learned potential, on a structure that it relaxed and DFT didn't gives a (100)-oriented surface of ordered Ba<sub>0.5</sub>Sr<sub>0.5</sub>ZrO<sub>3</sub> in #44 an adsorption energy of F by a learned potential, on a structure that it relaxed and DFT didn't of 0.129 eV.
learned potential, on a structure that it relaxed and DFT didn't predicts that the (010) surface of ZrTi2Ge in Cmcm has an adsorption energy of F by a learned potential, on a structure that it relaxed and DFT didn't of -2.08 eV.
learned potential, on a structure that it relaxed and DFT didn't gives a (001)-oriented surface of ScTaC in #59 an adsorption energy of F by a learned potential, on a structure that it relaxed and DFT didn't of -3.14 eV.